Relaxed structures from a DFT study of an O vacancy near the interface of HfO2 on Ge(001)

They can include metastable forms and reference structures, such as a clean host or a free molecule. Learned potentials proposed many of the starting structures, and made any amorphous part.

A reaction's end (Ge88H6Hf37O85, charge +2), relaxed in r2SCAN:
216
Lattice="11.3521 0 0 0 11.3521 0 -0.0988 -0.4446 27.7928" pbc="T T T"
Ge 0.292 2.454 0.473
Ge 8.139 5.517 0.528
Ge 5.851 7.947 0.521
Ge 11.082 8.754 0.451
Ge 2.623 0.093 0.587
Ge 5.094 3.223 0.644
Ge 3.283 4.983 0.667
Ge 8.773 11.266 0.686
Ge 9.806 7.013 1.677
Ge 7.062 9.779 1.722
Ge 4.178 1.38 1.93
Ge 1.426 4.082 1.94
Ge 4.18 6.884 1.938
Ge 1.287 9.907 1.947
Ge 6.911 4.083 2.025
Ge 10.062 1.379 2.072
Ge 11.264 5.596 3.153
Ge 2.754 8.413 3.245
Ge 8.464 8.401 3.241
Ge 5.636 11.217 3.186
Ge 8.467 2.737 3.344
Ge 2.744 2.664 3.441
Ge 5.616 5.585 3.449
Ge -0.012 11.242 3.505
Ge 1.335 6.969 4.643
Ge 7.045 1.25 4.679
Ge 9.887 4.213 4.697
Ge 4.213 9.829 4.665
Ge 4.181 4.125 4.784
Ge 7.063 7.036 4.754
Ge 9.843 9.785 4.752
Ge 1.387 1.299 4.896
Ge 5.641 2.689 6.117
Ge 2.749 5.578 6.109
Ge 8.478 5.61 6.146
Ge 5.619 8.44 6.133
Ge 11.296 8.364 6.11
Ge 8.438 11.228 6.135
Ge 11.279 2.776 6.167
Ge 2.838 11.207 6.192
Ge 9.851 1.317 7.542
Ge 7.048 4.145 7.516
Ge 4.172 6.999 7.515
Ge 1.366 9.773 7.534
Ge 4.25 1.305 7.584
Ge 1.372 4.183 7.567
Ge 9.902 6.991 7.587
Ge 7.04 9.841 7.57
Ge 11.295 -0.133 8.912
Ge 5.599 5.569 8.906
Ge 5.645 -0.114 9
Ge 2.81 2.754 8.954
Ge 8.465 2.762 8.957
Ge 11.315 5.57 8.994
Ge 2.762 8.373 8.973
Ge 8.492 8.45 8.971
Ge 1.363 1.294 10.289
Ge 7.032 7.002 10.285
Ge 7.063 1.342 10.367
Ge 9.919 4.137 10.394
Ge 4.197 4.198 10.398
Ge 1.344 6.989 10.436
Ge 4.186 9.802 10.355
Ge 9.922 9.851 10.436
Ge 2.76 -0.096 11.713
Ge 8.494 5.657 11.688
Ge 5.606 8.365 11.726
Ge 8.515 -0.015 11.8
Ge -0.011 2.64 11.773
Ge 5.646 2.762 11.759
Ge 2.722 5.552 11.858
Ge -0.031 8.413 11.905
Ge 7.026 9.891 13.043
Ge 4.158 1.345 13.105
Ge 7.231 4.099 13.063
Ge 4.194 6.96 13.213
Ge 9.911 1.339 13.34
Ge 1.276 4.112 13.255
Ge 9.876 6.964 13.29
Ge 1.461 9.854 13.269
Ge 5.902 5.646 14.294
Ge 5.524 -0.144 14.404
Ge 9.035 3.298 14.537
Ge 10.775 5.06 14.497
Ge 8.217 8.361 14.489
Ge 2.577 2.486 14.584
Ge 3.219 8.743 14.591
Ge 0.043 -0.078 14.741
O 6.79 7.222 14.685
H 1.32 1.246 14.842
O 4.356 10.075 15.228
H 6.292 0.569 15.53
H 11.242 5.307 15.918
O 5.897 5.206 16.017
O 3.173 2.605 16.198
O 8.566 3.034 16.214
O 2.625 8.492 16.201
O 8.087 8.793 16.213
O 3.08 5.586 16.338
H 2.043 10.543 16.379
O 10.985 10.768 16.355
O 8.516 5.937 16.658
Hf 6.66 7.125 16.828
O 0.107 7.883 16.981
O 5.001 8.039 17.174
O 2.146 10.738 17.317
Hf 1.934 6.911 17.393
O 4.38 0.621 17.53
O 5.74 3.03 17.478
Hf 7.48 4.185 17.466
Hf 4.261 9.837 17.546
O 8.252 0.519 17.576
Hf 4.066 4.47 17.605
O 0.373 5.615 17.832
O 6.226 10.35 17.822
Hf 6.316 1.153 18.045
Hf 2.534 1.435 18.008
Hf 9.923 6.674 18.086
Hf 0.263 9.646 18.106
Hf 8.247 9.841 18.114
O 2.338 3.419 18.295
O 5.869 5.63 18.363
O 7.596 7.766 18.516
O 0.539 1.279 18.589
Hf 9.788 1.544 18.652
O 9.897 8.61 18.679
O 7.998 2.711 18.944
O 10.446 3.523 18.939
O 2.972 5.777 18.89
O 1.892 8.346 18.862
O 8.341 5.278 18.953
O 9.938 10.877 19.127
Hf 0.88 4.327 19.324
O 4.079 9.889 19.557
O 5.797 0.921 19.933
O 2.946 1.166 19.936
Hf 6.812 6.504 19.928
O 1.007 10.381 19.88
O 4.373 3.757 19.983
O 7.637 10.202 20.037
O 10.349 6.153 20.058
Hf 9.1 4.096 20.459
O 5.973 8.194 20.563
O 10.04 1.596 20.717
Hf 2.484 9.143 20.729
Hf 0.949 0.871 20.828
O 1.214 2.899 20.831
Hf 5.738 10.277 20.778
Hf 3.458 5.436 20.866
Hf 4.53 2.102 21.046
O 1.329 5.466 20.988
Hf 9.318 10.394 21.135
O 7.92 5.553 21.328
O 3.374 7.369 21.34
O 5.409 5.804 21.497
O 10.498 4.273 21.912
Hf 10.972 6.662 21.924
O 9.406 8.551 21.883
O 8.079 3.116 22.026
O 0.848 8.326 21.995
O 4.158 9.591 22.078
O 2.01 10.871 22.076
O 10.911 -0.239 22.217
O 8.281 0.23 22.422
O 5.403 0.388 22.356
Hf 5.137 7.776 22.429
O 3.211 1.803 22.548
Hf 1.039 3.928 22.614
O 3.067 4.439 22.595
O 5.375 3.185 22.672
Hf 6.803 4.588 22.743
O 6.722 9.323 22.717
Hf 9.57 1.895 22.801
O 0.303 2.038 23.274
Hf 3.601 -0.079 23.402
O 9.553 6.454 23.408
O 6.75 6.784 23.387
Hf 0.623 9.806 23.399
O 0.74 5.799 23.502
Hf 8.352 8.178 23.681
Hf 6.738 -0.189 23.917
Hf 3.819 3.266 24.072
O 4.566 7.497 24.346
O 2.45 9.764 24.272
O 9.479 3.38 24.419
O 10.343 9.015 24.39
O 9.445 0.908 24.632
O 1.766 3.662 24.654
O 7.304 4.68 24.673
O 4.984 10.475 24.712
O 6.891 1.59 24.917
O 8 9.876 24.916
O 3.012 1.383 24.963
O 4.757 4.77 24.983
O 0.352 -0.212 25.071
Hf 9.288 5.388 25.098
Hf 1.028 1.701 25.202
Hf 6.033 6.319 25.328
Hf 1.414 5.71 25.459
O 8.115 7.039 25.502
Hf 3.617 8.825 25.626
Hf 9.792 10.537 25.605
Hf 8.48 2.292 25.812
O 2.162 7.487 25.809
O 10.957 5.69 26.141
O 10.956 2.331 26.621
O 5.214 7.838 26.68
O 8.583 4.113 26.931
O 2.479 4.824 26.917
H 0.309 7.953 26.933
O 8.581 0.486 27.011
H 5.46 2.378 27.027
O 3.296 9.99 27.217
O 1.473 0.903 27.547
O 6.667 6.052 27.601
O 9.88 9.69 27.593

A reaction's end (Ge88H6Hf37O85, charge +2), relaxed in r2SCAN:
216
Lattice="11.3521 0 0 0 11.3521 0 -0.0988 -0.4446 27.7928" pbc="T T T"
Ge 0.273 2.439 0.486
Ge 5.802 7.941 0.534
Ge 11.056 8.742 0.464
Ge 2.593 0.068 0.61
Ge 5.062 3.222 0.636
Ge 3.236 4.977 0.624
Ge 8.084 5.511 0.567
Ge 8.742 11.258 0.726
Ge 9.774 7.006 1.685
Ge 7.028 9.768 1.73
Ge 4.155 1.374 1.925
Ge 1.404 4.079 1.934
Ge 4.129 6.869 1.934
Ge 6.866 4.067 2.049
Ge 1.259 9.888 1.968
Ge 10.038 1.38 2.09
Ge 11.243 5.591 3.15
Ge 8.438 8.398 3.245
Ge 5.613 11.217 3.187
Ge 2.726 8.4 3.257
Ge 2.731 2.668 3.432
Ge 8.441 2.732 3.358
Ge 5.575 5.583 3.452
Ge 11.318 11.239 3.514
Ge 1.309 6.96 4.65
Ge 7.021 1.242 4.685
Ge 9.87 4.214 4.697
Ge 7.037 7.032 4.748
Ge 4.194 9.827 4.661
Ge 4.157 4.12 4.793
Ge 9.819 9.781 4.756
Ge 1.377 1.303 4.885
Ge 5.629 2.692 6.12
Ge 2.728 5.574 6.113
Ge 8.462 5.615 6.14
Ge 5.605 8.441 6.127
Ge 11.276 8.362 6.112
Ge 8.418 11.225 6.138
Ge 11.273 2.777 6.156
Ge 2.828 11.217 6.181
Ge 9.843 1.322 7.523
Ge 7.042 4.151 7.511
Ge 4.163 6.998 7.503
Ge 1.355 9.784 7.514
Ge 4.24 1.305 7.583
Ge 1.354 4.182 7.571
Ge 9.883 6.99 7.59
Ge 7.025 9.835 7.572
Ge 11.278 -0.129 8.892
Ge 2.809 2.764 8.95
Ge 8.481 2.778 8.939
Ge 5.599 5.58 8.898
Ge 2.758 8.391 8.941
Ge 5.638 -0.112 8.998
Ge 11.297 5.569 8.998
Ge 8.476 8.446 8.979
Ge 1.348 1.3 10.26
Ge 7.088 1.348 10.331
Ge 7.024 6.999 10.302
Ge 4.186 9.788 10.343
Ge 9.909 4.143 10.416
Ge 4.209 4.207 10.388
Ge 1.341 7.018 10.398
Ge 9.92 9.854 10.425
Ge 2.734 -0.107 11.66
Ge 5.689 2.77 11.722
Ge 8.478 5.655 11.719
Ge 5.596 8.366 11.741
Ge 8.519 -0.01 11.784
Ge 0.008 2.642 11.777
Ge 2.748 5.617 11.813
Ge 11.307 8.408 11.89
Ge 4.183 1.302 12.992
Ge 7.018 9.911 13.03
Ge 7.212 4.102 13.107
Ge 1.245 4.223 13.193
Ge 9.912 1.355 13.348
Ge 4.183 6.984 13.251
Ge 9.857 6.992 13.309
Ge 1.486 9.84 13.252
Ge 3.018 2.956 14.294
Ge 5.881 5.658 14.339
Ge 5.522 -0.126 14.391
Ge 10.766 5.105 14.533
Ge 8.188 8.389 14.5
Ge 9.045 3.317 14.563
Ge 3.198 8.755 14.644
O 6.796 7.222 14.707
Ge 11.26 11.081 14.661
O 4.39 10.062 15.207
H 6.266 0.636 15.49
O 4.074 3.205 15.575
H 0.229 2.324 15.823
H 11.27 5.301 15.952
O 5.923 5.269 16.07
H 0.752 2.676 16.229
O 8.64 3.055 16.247
O 3.128 5.622 16.188
O 8.052 8.837 16.212
O 2.655 8.47 16.258
O 10.989 10.697 16.291
O 8.556 5.964 16.689
Hf 6.719 7.167 16.877
O 0.218 7.741 16.901
O 5.043 8.049 17.227
Hf 4.209 4.416 17.374
Hf 2.005 6.761 17.374
O 2.235 10.73 17.351
O 4.415 0.726 17.486
O 5.886 3.052 17.489
Hf 7.595 4.231 17.529
Hf 4.243 9.856 17.491
O 8.317 0.541 17.581
O 2.472 3.163 17.815
O 6.234 10.41 17.755
O 0.413 5.541 17.928
Hf 0.615 9.527 17.902
Hf 6.354 1.169 18.076
Hf 9.999 6.796 18.109
Hf 8.292 9.901 18.146
Hf 2.576 1.166 18.197
O 6.011 5.63 18.4
O 10.027 8.864 18.365
O 7.743 7.779 18.556
O 0.515 1.319 18.694
Hf 9.766 1.554 18.739
O 3.05 5.553 18.739
O 2.013 8.235 18.832
O 10.483 3.536 18.948
O 8.016 2.712 19.007
O 8.499 5.283 19.023
Hf 1.058 4.015 19.118
O 9.778 -0.303 19.508
O 4.072 9.873 19.531
O 0.985 10.297 19.807
O 5.797 0.894 19.955
O 4.318 3.626 19.951
Hf 6.924 6.513 19.968
O 10.38 6.676 20.047
O 7.543 10.116 20.038
O 2.939 1.012 20.096
Hf 9.136 4.016 20.516
O 5.965 8.157 20.588
O 1.405 5.254 20.739
Hf 2.441 9.088 20.72
Hf 0.779 0.771 20.832
O 10.014 1.866 20.836
O 1.213 2.777 20.813
Hf 3.478 5.359 20.756
Hf 5.659 10.243 20.776
Hf 4.525 2.052 21.102
O 3.356 7.3 21.269
Hf 9.104 10.326 21.291
O 7.974 5.531 21.378
O 5.435 5.754 21.463
O 10.528 4.531 21.853
Hf 10.834 6.736 21.958
O 0.834 8.341 22.015
O 9.347 8.473 21.993
O 8.07 3.128 22.098
O 4.082 9.538 22.079
O 1.905 10.864 22.104
O 10.774 -0.237 22.224
O 5.333 0.33 22.382
Hf 5.077 7.711 22.405
O 8.156 0.271 22.488
Hf 1.041 3.968 22.496
O 3.078 4.423 22.533
O 3.199 1.789 22.603
O 5.367 3.163 22.698
Hf 6.781 4.588 22.76
O 6.71 9.307 22.753
Hf 9.501 1.866 22.865
O 0.222 2.093 23.255
Hf 3.517 -0.097 23.416
O 0.808 5.86 23.41
O 6.69 6.755 23.416
Hf 0.565 9.803 23.407
O 9.498 6.439 23.519
Hf 8.278 8.14 23.792
Hf 6.65 -0.226 23.973
Hf 3.763 3.259 24.065
O 4.513 7.494 24.342
O 2.373 9.75 24.3
O 10.295 9.013 24.439
O 9.411 3.364 24.466
O 1.727 3.684 24.578
O 9.381 0.897 24.696
O 7.225 4.657 24.714
O 4.894 10.453 24.739
O 2.929 1.383 24.987
O 6.813 1.556 24.972
O 4.671 4.768 25.008
O 7.948 9.874 24.982
O 0.294 -0.183 25.058
Hf 0.954 1.744 25.161
Hf 9.215 5.354 25.169
Hf 5.948 6.292 25.347
Hf 1.386 5.71 25.388
O 8.03 7.016 25.575
Hf 3.564 8.811 25.636
Hf 9.761 10.533 25.647
O 2.12 7.472 25.837
Hf 8.396 2.271 25.854
O 10.941 5.668 26.098
O 10.946 2.341 26.64
O 5.16 7.819 26.692
O 2.421 4.784 26.877
H 0.275 7.938 26.942
H 5.459 2.374 27.03
O 8.535 4.095 26.98
O 8.539 0.488 27.063
O 3.267 9.96 27.248
O 1.421 0.854 27.591
O 6.599 6.026 27.643
O 9.855 9.688 27.63

A reaction's end (Ge88H6Hf37O85, charge +2), relaxed in r2SCAN:
216
Lattice="11.3521 0 0 0 11.3521 0 -0.0988 -0.4446 27.7928" pbc="T T T"
Ge 0.324 2.431 0.479
Ge 8.157 5.494 0.522
Ge 5.877 7.919 0.508
Ge 11.112 8.722 0.467
Ge 2.63 0.067 0.596
Ge 5.114 3.202 0.632
Ge 3.294 4.954 0.628
Ge 8.806 11.23 0.699
Ge 9.827 6.988 1.68
Ge 7.08 9.759 1.718
Ge 4.196 1.363 1.924
Ge 1.451 4.072 1.935
Ge 4.186 6.866 1.909
Ge 6.929 4.063 2.019
Ge 1.303 9.889 1.964
Ge 10.085 1.366 2.074
Ge 11.29 5.583 3.156
Ge 2.78 8.399 3.244
Ge 8.487 8.387 3.239
Ge 5.66 11.206 3.183
Ge 8.49 2.725 3.344
Ge 2.773 2.658 3.437
Ge 5.632 5.577 3.429
Ge 0.013 11.237 3.511
Ge 1.36 6.963 4.646
Ge 7.069 1.242 4.68
Ge 9.911 4.205 4.698
Ge 7.079 7.027 4.745
Ge 4.237 9.822 4.664
Ge 9.867 9.78 4.748
Ge 4.208 4.123 4.778
Ge 1.415 1.297 4.894
Ge 5.67 2.693 6.114
Ge 2.782 5.578 6.109
Ge 8.501 5.61 6.142
Ge 5.648 8.438 6.132
Ge 11.323 8.367 6.109
Ge 8.472 11.227 6.134
Ge 11.311 2.774 6.167
Ge 2.868 11.21 6.192
Ge 9.882 1.322 7.545
Ge 7.074 4.15 7.519
Ge 4.202 7.003 7.52
Ge 1.392 9.779 7.535
Ge 4.28 1.312 7.583
Ge 1.406 4.183 7.563
Ge 9.924 6.999 7.583
Ge 7.077 9.841 7.563
Ge -0.026 -0.124 8.919
Ge 5.631 5.578 8.915
Ge 5.695 -0.099 8.984
Ge 2.848 2.766 8.96
Ge 8.5 2.775 8.957
Ge -0.003 5.581 8.976
Ge 2.795 8.388 8.974
Ge 8.515 8.453 8.981
Ge 1.398 1.31 10.291
Ge 7.054 7.012 10.31
Ge 4.245 9.821 10.333
Ge 7.1 1.357 10.369
Ge 4.233 4.214 10.415
Ge 9.953 4.168 10.383
Ge 1.372 6.994 10.424
Ge 9.942 9.865 10.441
Ge 2.841 -0.069 11.683
Ge 8.535 5.677 11.705
Ge 5.626 8.387 11.749
Ge 8.542 0.008 11.815
Ge 0.019 2.68 11.758
Ge 5.699 2.784 11.773
Ge 2.758 5.586 11.866
Ge -0.006 8.413 11.885
Ge 4.218 1.366 13.116
Ge 7.289 4.113 13.094
Ge 7.045 9.915 13.064
Ge 1.307 4.145 13.246
Ge 1.558 9.828 13.172
Ge 9.968 1.372 13.324
Ge 4.2 7.002 13.256
Ge 9.909 6.99 13.319
Ge 5.94 5.685 14.283
Ge 5.522 -0.155 14.445
Ge 0.203 -0.063 14.543
Ge 10.824 5.087 14.52
Ge 8.239 8.398 14.521
Ge 2.636 2.54 14.563
Ge 9.099 3.311 14.586
O 6.795 7.277 14.704
Ge 3.198 8.774 14.671
H 1.447 1.266 14.764
O 4.316 10.113 15.268
H 6.289 0.522 15.592
H 11.278 5.345 15.943
O 5.895 5.257 16.01
O 11.124 10.741 16.123
O 3.207 2.71 16.197
O 8.069 8.869 16.247
O 8.611 3.074 16.276
O 2.543 8.525 16.268
O 3.01 5.648 16.372
O 8.47 6.006 16.674
Hf 6.601 7.185 16.838
H 0.09 0.772 16.965
O -0.051 7.956 17.052
O 5.013 8.207 17.164
Hf 7.433 4.257 17.422
Hf 1.846 6.928 17.43
O 8.065 0.579 17.503
O 4.354 0.654 17.492
O 5.682 3.105 17.488
O 0.261 1.535 17.575
Hf 3.951 4.456 17.618
Hf 4.066 9.917 17.633
O 2.088 10.807 17.56
Hf 2.489 1.416 17.884
O 0.26 5.679 17.855
Hf 0.342 9.732 17.98
Hf 6.246 1.242 18.105
Hf 8.159 9.909 18.125
Hf 9.826 6.806 18.178
O 6.157 10.386 18.239
O 2.207 3.425 18.287
O 5.79 5.717 18.355
Hf 9.655 1.609 18.533
O 7.673 7.782 18.518
O 9.998 10.926 18.546
O 7.92 2.732 18.936
O 8.271 5.291 18.947
O 2.859 5.792 18.904
O 1.874 8.429 18.874
O 10.407 3.47 19.015
O 9.983 8.673 19.08
Hf 0.805 4.384 19.333
O 4.021 9.957 19.635
O 2.737 1.166 19.865
Hf 6.768 6.515 19.923
O 5.747 1.004 19.995
O 4.261 3.757 19.954
O 0.636 10.461 20.026
O 10.286 6.087 20.062
O 7.924 10.303 20.134
Hf 9.05 4.145 20.465
O 5.991 8.235 20.519
O 10.127 1.278 20.599
Hf 9.872 10.108 20.724
Hf 5.866 10.3 20.724
O 1.114 2.922 20.804
Hf 2.46 9.149 20.759
Hf 3.404 5.451 20.87
Hf 4.379 2.086 21.023
O 1.289 5.49 21.007
Hf 0.998 0.924 21.185
O 7.846 5.551 21.333
O 3.355 7.402 21.307
O 5.36 5.811 21.47
O 10.449 4.331 21.902
Hf 10.896 6.658 21.928
O 9.477 8.441 21.858
O 8.066 3.094 21.982
O 0.822 8.294 21.97
O 4.179 9.597 22.062
O 1.982 10.749 22.142
O 5.338 0.392 22.374
Hf 5.135 7.81 22.419
O 10.815 10.959 22.366
O 8.154 0.296 22.526
O 3.015 1.708 22.458
O 5.268 3.135 22.64
Hf 0.95 3.948 22.602
O 2.997 4.404 22.566
Hf 9.457 1.7 22.728
Hf 6.74 4.533 22.721
O 6.707 9.308 22.696
O 0.32 1.912 23.111
Hf 3.596 -0.151 23.423
O 9.502 6.414 23.402
O 6.731 6.774 23.352
O 0.703 5.813 23.518
Hf 0.602 9.668 23.479
Hf 8.351 8.175 23.631
Hf 6.726 -0.183 23.901
Hf 3.731 3.258 24.058
O 4.552 7.47 24.321
O 2.466 9.66 24.275
O 9.511 3.36 24.399
O 10.334 8.896 24.456
O 1.652 3.616 24.611
O 7.275 4.653 24.625
O 9.625 0.908 24.674
O 4.947 10.439 24.742
O 2.933 1.367 24.914
O 6.994 1.552 24.947
O 4.721 4.731 24.917
O 8.018 9.875 24.878
O 0.396 -0.329 25.122
Hf 0.926 1.63 25.135
Hf 9.258 5.355 25.082
Hf 6.033 6.303 25.284
Hf 1.371 5.678 25.467
O 8.068 7.018 25.471
Hf 9.789 10.478 25.616
Hf 3.626 8.781 25.651
Hf 8.588 2.26 25.823
O 2.168 7.427 25.843
O 10.919 5.677 26.15
O 10.964 2.307 26.631
O 5.237 7.798 26.662
O 8.581 4.096 26.911
O 2.482 4.722 26.864
O 8.629 0.43 27.012
H 5.483 2.357 27.017
H 0.362 7.924 26.961
O 3.298 9.948 27.236
O 1.476 0.865 27.555
O 6.684 6.02 27.6
O 9.897 9.638 27.607

A reaction's end (Ge88H6Hf37O85, charge +2), relaxed in r2SCAN:
216
Lattice="11.3521 0 0 0 11.3521 0 -0.0988 -0.4446 27.7928" pbc="T T T"
Ge 0.305 2.415 0.474
Ge 8.13 5.493 0.54
Ge 5.851 7.926 0.506
Ge 11.114 8.704 0.473
Ge 2.612 0.043 0.611
Ge 5.091 3.2 0.627
Ge 3.271 4.952 0.615
Ge 8.813 11.204 0.706
Ge 9.81 6.986 1.687
Ge 7.069 9.755 1.719
Ge 4.18 1.361 1.923
Ge 1.432 4.067 1.926
Ge 4.164 6.864 1.904
Ge 6.9 4.06 2.026
Ge 1.289 9.876 1.983
Ge 10.069 1.363 2.078
Ge 11.277 5.58 3.154
Ge 8.474 8.39 3.243
Ge 5.651 11.211 3.18
Ge 8.472 2.727 3.34
Ge 2.77 8.394 3.251
Ge 2.756 2.661 3.433
Ge 5.611 5.583 3.43
Ge 0.003 11.244 3.517
Ge 1.344 6.965 4.646
Ge 7.055 1.25 4.679
Ge 9.894 4.208 4.693
Ge 7.063 7.032 4.745
Ge 4.227 9.828 4.661
Ge 4.189 4.134 4.782
Ge 9.851 9.788 4.753
Ge 1.403 1.308 4.899
Ge 5.656 2.7 6.11
Ge 2.764 5.591 6.114
Ge 8.491 5.619 6.138
Ge 11.312 8.375 6.108
Ge 5.638 8.452 6.131
Ge 8.46 11.244 6.135
Ge 11.295 2.788 6.166
Ge 2.86 11.22 6.187
Ge 9.872 1.337 7.548
Ge 7.06 4.164 7.511
Ge 4.187 7.026 7.521
Ge 1.381 9.797 7.529
Ge 4.27 1.321 7.582
Ge 1.382 4.202 7.563
Ge 9.911 7.01 7.581
Ge 7.061 9.862 7.561
Ge 11.316 -0.112 8.92
Ge 2.828 2.781 8.94
Ge 5.619 5.595 8.905
Ge 5.684 -0.08 8.994
Ge 8.485 2.79 8.954
Ge -0.01 5.607 8.988
Ge 2.782 8.423 8.977
Ge 8.512 8.483 8.965
Ge 1.395 1.331 10.286
Ge 7.043 7.049 10.274
Ge 7.1 1.367 10.376
Ge 4.206 4.225 10.386
Ge 9.93 4.195 10.382
Ge 1.36 7.043 10.43
Ge 4.233 9.852 10.356
Ge 9.935 9.881 10.444
Ge 2.801 -0.041 11.72
Ge -0.027 2.647 11.749
Ge 5.673 2.81 11.744
Ge 8.523 5.739 11.676
Ge 5.617 8.392 11.736
Ge 8.558 0.03 11.827
Ge 2.759 5.617 11.838
Ge 0.006 8.472 11.914
Ge 7.229 4.186 13.013
Ge 7.037 9.929 13.034
Ge 4.247 1.395 13.151
Ge 1.222 4.234 13.177
Ge 4.19 7.015 13.244
Ge 9.898 7.037 13.303
Ge 1.51 9.925 13.257
Ge 9.998 1.341 13.38
Ge 5.908 5.701 14.306
Ge 2.445 2.513 14.376
Ge 9.002 3.327 14.436
Ge 5.535 -0.169 14.457
Ge 10.726 5.101 14.503
Ge 8.228 8.418 14.494
Ge 3.185 8.78 14.632
O 6.812 7.266 14.701
Ge 0.288 0.051 14.779
O 1.513 1.359 15.344
O 4.373 10.054 15.263
H 6.326 0.516 15.579
H 11.261 5.303 15.91
O 5.9 5.267 16.036
O 8.416 3.102 16.078
O 2.584 8.429 16.213
O 8.086 8.859 16.224
O 11.072 10.656 16.221
O 3.097 5.562 16.352
H 10.243 2.235 16.503
H 10.925 1.974 16.699
O 8.522 5.968 16.671
Hf 6.687 7.18 16.843
O 0.034 7.845 17.046
O 5.035 8.102 17.191
O 4.379 0.66 17.433
O 5.7 3.073 17.442
Hf 7.476 4.226 17.432
Hf 1.905 6.867 17.419
O 8.153 0.58 17.539
Hf 4.166 9.851 17.61
O 2.179 10.642 17.579
Hf 4.168 4.556 17.664
O 2.496 3.236 17.83
O 0.369 5.571 17.922
Hf 0.369 9.674 17.955
Hf 2.501 1.195 18.127
Hf 6.292 1.206 18.085
Hf 8.212 9.906 18.099
O 6.213 10.384 18.09
Hf 9.919 6.694 18.188
O 5.882 5.685 18.388
O 7.696 7.788 18.517
O 0.556 1.384 18.733
Hf 9.757 1.562 18.666
O 10.018 10.875 18.665
O 7.987 2.742 18.894
O 8.324 5.286 18.947
O 2.929 5.682 18.878
O 1.959 8.325 18.864
O 10.471 3.53 18.955
O 10.026 8.591 19.002
Hf 1.044 4.067 19.136
O 4.111 9.899 19.616
O 2.914 1.032 20.032
O 5.834 0.96 19.985
O 4.247 3.71 19.964
Hf 6.847 6.532 19.955
O 0.677 10.281 20.006
O 10.245 6.133 20.107
O 7.947 10.22 20.137
Hf 9.139 4.158 20.459
O 6.023 8.227 20.556
O 10.037 1.483 20.694
Hf 2.482 9.14 20.722
Hf 9.882 9.867 20.7
O 1.251 2.857 20.798
O 1.31 5.321 20.845
Hf 5.908 10.286 20.801
Hf 3.404 5.421 20.884
Hf 0.863 0.87 20.972
Hf 4.499 2.065 21.095
O 7.913 5.566 21.343
O 3.335 7.373 21.317
O 5.393 5.804 21.446
O 9.399 8.306 21.845
O 10.486 4.339 21.945
O 0.772 8.295 21.936
O 8.079 3.135 21.971
Hf 10.899 6.599 21.951
O 4.158 9.587 22.061
O 1.934 10.817 22.104
O 10.746 10.926 22.239
O 5.341 0.369 22.379
Hf 5.115 7.788 22.418
Hf 0.996 3.905 22.547
O 8.059 0.357 22.574
O 3.165 1.775 22.566
O 3.037 4.431 22.602
Hf 9.409 1.725 22.737
O 5.331 3.169 22.683
Hf 6.782 4.565 22.721
O 6.69 9.308 22.729
O 0.293 1.898 23.07
Hf 3.56 -0.139 23.407
O 0.795 5.811 23.449
O 6.716 6.763 23.365
Hf 0.59 9.702 23.417
O 9.525 6.386 23.46
Hf 8.335 8.141 23.676
Hf 6.707 -0.191 23.962
Hf 3.734 3.239 24.086
O 2.44 9.64 24.228
O 4.537 7.466 24.323
O 9.467 3.342 24.42
O 10.31 8.915 24.396
O 1.647 3.602 24.586
O 7.251 4.657 24.648
O 9.603 0.892 24.687
O 4.897 10.447 24.747
O 2.869 1.337 24.947
O 7.999 9.856 24.912
O 6.954 1.531 25.036
O 4.692 4.734 24.99
O 0.378 -0.341 25.084
Hf 0.878 1.636 25.076
Hf 9.235 5.332 25.121
Hf 5.995 6.286 25.3
Hf 1.388 5.671 25.421
O 8.057 7.013 25.493
Hf 3.6 8.79 25.632
Hf 9.792 10.463 25.611
O 2.157 7.424 25.84
Hf 8.575 2.235 25.857
O 10.939 5.66 26.11
O 10.948 2.288 26.628
O 5.212 7.806 26.664
O 8.572 4.082 26.944
O 2.453 4.71 26.857
O 8.636 0.407 27.029
H 5.474 2.351 27.02
H 0.381 7.892 26.979
O 3.268 9.933 27.238
O 1.432 0.816 27.596
O 6.661 6.022 27.611
O 9.905 9.617 27.609
